DFT results

At the r2SCAN+rVV10 level, Mn2HfSe6 [C2/m] (at 300 K) shows a cubic anharmonic force as a percentage of the harmonic force at classical thermal displacements of 18, a 4ph percentage of the scattering rate of heat-carrying modes of 6 and a percentage of lattice thermal conductivity from wave-like tunnelling of 1.
At the r2SCAN+rVV10 level, Sr6N2Te3 [I4/mmm, no. 139] (at 300 K) shows a cubic anharmonic force as a percentage of the harmonic force at classical thermal displacements of 18, a 4ph percentage of the scattering rate of heat-carrying modes of 11 and a percentage of lattice thermal conductivity from wave-like tunnelling of 7.
At the r²SCAN level, Sr3MgGeN4 [Pnna, no. 52] (at 600 K) shows a cubic anharmonic force as a percentage of the harmonic force at classical thermal displacements of 22, a 4ph percentage of the scattering rate of heat-carrying modes of 8 and a percentage of lattice thermal conductivity from wave-like tunnelling of 23.
According to r²SCAN, Mg3MoO6 [R-3] (at 300 K) has a cubic anharmonic force as a percentage of the harmonic force at classical thermal displacements of 16, a 4ph percentage of the scattering rate of heat-carrying modes of 8 and a percentage of lattice thermal conductivity from wave-like tunnelling of 28.
According to r2SCAN+U, LaCrSbO6 [Cc, no. 9] (at 300 K) has a cubic anharmonic force as a percentage of the harmonic force at classical thermal displacements of 15, a 4ph percentage of the scattering rate of heat-carrying modes of 4 and a percentage of lattice thermal conductivity from wave-like tunnelling of 8.
At the r²SCAN level, Ca2AlTaO6 [P21/c] (at 600 K) shows a cubic anharmonic force as a percentage of the harmonic force at classical thermal displacements of 18, a 4ph percentage of the scattering rate of heat-carrying modes of 10 and a percentage of lattice thermal conductivity from wave-like tunnelling of 25.
According to r2SCAN+rVV10, MgHgSe2 [Cm] (at 300 K) has a cubic anharmonic force as a percentage of the harmonic force at classical thermal displacements of 25, a 4ph percentage of the scattering rate of heat-carrying modes of 37 and a percentage of lattice thermal conductivity from wave-like tunnelling of 15.
At the r²SCAN level, ζ-Fe2N-type W2C (at 300 K) shows a cubic anharmonic force as a percentage of the harmonic force at classical thermal displacements of 13, a 4ph percentage of the scattering rate of heat-carrying modes of 7 and a percentage of lattice thermal conductivity from wave-like tunnelling of 0.00.
At the r²SCAN level, Zn2GeO4 [P4122] (at 300 K) shows a cubic anharmonic force as a percentage of the harmonic force at classical thermal displacements of 14, a 4ph percentage of the scattering rate of heat-carrying modes of 5 and a percentage of lattice thermal conductivity from wave-like tunnelling of 5.
According to r²SCAN, TiGeO4 [Cmmm, no. 65] (at 300 K) has a cubic anharmonic force as a percentage of the harmonic force at classical thermal displacements of 12, a 4ph percentage of the scattering rate of heat-carrying modes of 7 and a percentage of lattice thermal conductivity from wave-like tunnelling of 3.
According to r²SCAN, Nd2O2(O2) [C2/m, no. 12] (at 300 K) has a cubic anharmonic force as a percentage of the harmonic force at classical thermal displacements of 18, a 4ph percentage of the scattering rate of heat-carrying modes of 5 and a percentage of lattice thermal conductivity from wave-like tunnelling of 1.
According to r²SCAN, La2CuTiS5 [Cmc2_1, no. 36] (at 600 K) has a cubic anharmonic force as a percentage of the harmonic force at classical thermal displacements of 25, a 4ph percentage of the scattering rate of heat-carrying modes of 12 and a percentage of lattice thermal conductivity from wave-like tunnelling of 16.
According to r2SCAN+rVV10, BiGeTe3 [P-31m, no. 162] (at 300 K) has a cubic anharmonic force as a percentage of the harmonic force at classical thermal displacements of 20, a 4ph percentage of the scattering rate of heat-carrying modes of 8 and a percentage of lattice thermal conductivity from wave-like tunnelling of 4.
According to r2SCAN+U+rVV10, CaPbMnCl6 [P-31c] (at 300 K) has a cubic anharmonic force as a percentage of the harmonic force at classical thermal displacements of 28, a 4ph percentage of the scattering rate of heat-carrying modes of 19 and a percentage of lattice thermal conductivity from wave-like tunnelling of 35.
At the r2SCAN+U level, MgFeRhO4 [P4_122, no. 91] (at 600 K) shows a cubic anharmonic force as a percentage of the harmonic force at classical thermal displacements of 22, a 4ph percentage of the scattering rate of heat-carrying modes of 7 and a percentage of lattice thermal conductivity from wave-like tunnelling of 6.
According to r²SCAN, MnScGaS4 [Pnma, no. 62] (at 300 K) has a cubic anharmonic force as a percentage of the harmonic force at classical thermal displacements of 19, a 4ph percentage of the scattering rate of heat-carrying modes of 9 and a percentage of lattice thermal conductivity from wave-like tunnelling of 12.
According to r2SCAN+rVV10, LiBaP [P6_3/mmc, no. 194] (at 600 K) has a cubic anharmonic force as a percentage of the harmonic force at classical thermal displacements of 24, a 4ph percentage of the scattering rate of heat-carrying modes of 13 and a percentage of lattice thermal conductivity from wave-like tunnelling of 6.
According to r2SCAN+rVV10, InAlSb2 [R3m, no. 160] (at 300 K) has a cubic anharmonic force as a percentage of the harmonic force at classical thermal displacements of 18, a 4ph percentage of the scattering rate of heat-carrying modes of 18 and a percentage of lattice thermal conductivity from wave-like tunnelling of 0.00.
According to r²SCAN, SrAu2S4 [I41/a] (at 600 K) has a cubic anharmonic force as a percentage of the harmonic force at classical thermal displacements of 24, a 4ph percentage of the scattering rate of heat-carrying modes of 14 and a percentage of lattice thermal conductivity from wave-like tunnelling of 4.
According to r2SCAN+U, NaMnF4 [P2_1/c, no. 14] (at 300 K) has a cubic anharmonic force as a percentage of the harmonic force at classical thermal displacements of 19, a 4ph percentage of the scattering rate of heat-carrying modes of 20 and a percentage of lattice thermal conductivity from wave-like tunnelling of 16.
According to r2SCAN+U, MnV3O8 [Cm] (at 600 K) has a cubic anharmonic force as a percentage of the harmonic force at classical thermal displacements of 26, a 4ph percentage of the scattering rate of heat-carrying modes of 14 and a percentage of lattice thermal conductivity from wave-like tunnelling of 32.
According to r²SCAN, Ba4CaF10 [I4/m, no. 87] (at 300 K) has a cubic anharmonic force as a percentage of the harmonic force at classical thermal displacements of 23, a 4ph percentage of the scattering rate of heat-carrying modes of 7 and a percentage of lattice thermal conductivity from wave-like tunnelling of 15.
According to r²SCAN, TiMnRhGe [F-43m, no. 216] (at 600 K) has a cubic anharmonic force as a percentage of the harmonic force at classical thermal displacements of 16, a 4ph percentage of the scattering rate of heat-carrying modes of 13 and a percentage of lattice thermal conductivity from wave-like tunnelling of 1.
At the r²SCAN level, Ba2ScHO3 [I4mm] (at 300 K) shows a cubic anharmonic force as a percentage of the harmonic force at classical thermal displacements of 14, a 4ph percentage of the scattering rate of heat-carrying modes of 9 and a percentage of lattice thermal conductivity from wave-like tunnelling of 3.
According to r²SCAN, LiSiBO4 [I-4] (at 300 K) has a cubic anharmonic force as a percentage of the harmonic force at classical thermal displacements of 12, a 4ph percentage of the scattering rate of heat-carrying modes of 6 and a percentage of lattice thermal conductivity from wave-like tunnelling of 1.
At the r²SCAN level, Ba2VN3 [Cmce, no. 64] (at 300 K) shows a cubic anharmonic force as a percentage of the harmonic force at classical thermal displacements of 15, a 4ph percentage of the scattering rate of heat-carrying modes of 14 and a percentage of lattice thermal conductivity from wave-like tunnelling of 13.
At the r²SCAN level, PdGeS [Pca21] (at 300 K) shows a cubic anharmonic force as a percentage of the harmonic force at classical thermal displacements of 15, a 4ph percentage of the scattering rate of heat-carrying modes of 3 and a percentage of lattice thermal conductivity from wave-like tunnelling of 0.00.
According to r²SCAN, LaMnOTe2 [C2/m] (at 300 K) has a cubic anharmonic force as a percentage of the harmonic force at classical thermal displacements of 19, a 4ph percentage of the scattering rate of heat-carrying modes of 12 and a percentage of lattice thermal conductivity from wave-like tunnelling of 7.
At the r²SCAN level, PdAlCrO6 [P42nm] (at 300 K) shows a cubic anharmonic force as a percentage of the harmonic force at classical thermal displacements of 12, a 4ph percentage of the scattering rate of heat-carrying modes of 2 and a percentage of lattice thermal conductivity from wave-like tunnelling of 1.
According to r2SCAN+rVV10, CaSn2O3 [Pnma, no. 62] (at 600 K) has a cubic anharmonic force as a percentage of the harmonic force at classical thermal displacements of 28, a 4ph percentage of the scattering rate of heat-carrying modes of 14 and a percentage of lattice thermal conductivity from wave-like tunnelling of 9.
At the r²SCAN level, Ba3MgSb2O9 [P-3m1] (at 600 K) shows a cubic anharmonic force as a percentage of the harmonic force at classical thermal displacements of 21, a 4ph percentage of the scattering rate of heat-carrying modes of 10 and a percentage of lattice thermal conductivity from wave-like tunnelling of 18.
According to r2SCAN+rVV10, Ba2MnSe3 [Pnma, no. 62] (at 600 K) has a cubic anharmonic force as a percentage of the harmonic force at classical thermal displacements of 30, a 4ph percentage of the scattering rate of heat-carrying modes of 12 and a percentage of lattice thermal conductivity from wave-like tunnelling of 18.